DFT results

Calculations on a 2D form of ScTeCl (+1% uniaxial strain along the shortest lattice vector) with r2SCAN yield an electron affinity (EA) of 4.91 eV. Calculations on a 2D form of GaGe<sub>2</sub>SbS<sub>5</sub> with r2SCAN (remark: doubtful) yield an electron affinity (EA) of 4.95 eV. Calculations on a 2D form of ordered BiBr<sub>1.5</sub>I<sub>1.5</sub> (uniaxial strain of +1.2% in the sheet plane, transverse to the shortest primitive vector) with PW91 (remark: doubtful) yield an electron affinity (EA) of 4.16 eV. Calculations on a 2D form of GaSbSe<sub>2</sub>Te with PBEsol (remark: doubtful) yield an electron affinity (EA) of 5.19 eV. With r2SCAN, we obtain for a sheet of ScSb3Se3Te3 an electron affinity (EA) of 4.43 eV. Calculations on a 2D form of Sn<sub>2</sub>GeSe<sub>6</sub> with r2SCAN+D3(BJ) yield an electron affinity (EA) of 5.38 eV. Calculations on a 2D form of BiSbSe<sub>2</sub>Te (ε<sub>xx</sub> = +4%, other strain components zero, x ∥ shortest lattice vector) with PBEsol yield an electron affinity (EA) of 5.05 eV. Calculations on a 2D form of ordered W<sub>0.5</sub>Mo<sub>0.5</sub>Se<sub>0.5</sub>STe<sub>0.5</sub> (-0.8% uniaxial strain along the shortest lattice vector) with PBEsol (remark: doubtful) yield an electron affinity (EA) of 4.50 eV. Calculations on a 2D form of PbSe (uniaxial strain of +0.5% in the sheet plane, transverse to the shortest primitive vector) with PBEsol yield an electron affinity (EA) of 3.32 eV. With r2SCAN, we obtain for a 2D form of MoVO<sub>5</sub> an electron affinity (EA) of 5.50 eV. With LDA, we obtain for a 2D form of MoSeTe (remark: doubtful) an electron affinity (EA) of 3.64 eV. Calculations on a sheet of AgBiPCl (+1% biaxial strain in its plane) with PBEsol (remark: doubtful) yield an electron affinity (EA) of 3.93 eV. With PBE+D3, we obtain for a sheet of Bi4Sb2Te9 (-0.5% biaxial strain in its plane) (remark: doubtful) an electron affinity (EA) of 4.23 eV. Calculations on a 2D form of ZnPbTe<sub>2</sub> (biaxial strain ε<sub>∥</sub> = +0.5%) with PBE0@PBE yield an electron affinity (EA) of 3.89 eV. With PBEsol, we obtain for a 2D form of Cr<sub>3</sub>InO<sub>4</sub>Cl<sub>4</sub> (biaxial strain ε<sub>∥</sub> = -0.75%) (remark: doubtful) an electron affinity (EA) of 4.46 eV. With WC, we obtain for a 2D form of GeSc<sub>2</sub>Te<sub>4</sub> (+1.6% uniaxial strain along the shortest lattice vector) an electron affinity (EA) of 4.57 eV.